crystal, system, method, remark, result
InGaZnO4 with an amorphous structure, "Ga atom (with a share of the trapped electrons; neighbours O at 1.89 and 1.95 Å; H at 1.62 Å; nearest metal In at 2.61 Å; 1.59 Å from the defect) at an O vacancy holding one H (charge -1; as H on metal; the missing O was bonded to 1 In, 1 Ga and 1 Zn; nearest metals In at 1.5 Å, Ga at 1.6 Å, Ga at 2.6 Å, Ga at 3.5 Å and Ga at 3.6 Å)", HSE06 on r2SCAN geometries, "such values missed their lab check; a learned potential made the glass; the structure isn't a minimum in HSE06; metals trap two of the electrons, and in HSE06 such forms are almost never as stable as charge +1", nuclear quadrupole coupling constant C_Q of ⁷¹Ga -23.8 MHz; quadrupolar asymmetry parameter ηQ 0.81
Ga2O3 with an amorphous structure, "Ga atom (bonded to 5 O; 3.09 Å from the defect) at interstitial H (charge -1; as H on metal; nearest metals Ga at 1.6 Å, Ga at 2.3 Å, Ga at 2.6 Å, Ga at 2.7 Å and Ga at 3.1 Å)", HSE06 on r2SCAN geometries, such values missed their lab check; a learned potential made the glass; usually not the lowest form at this charge; includes a lasting rearrangement of the glass, nuclear quadrupole coupling constant C_Q of ⁷¹Ga 14.5 MHz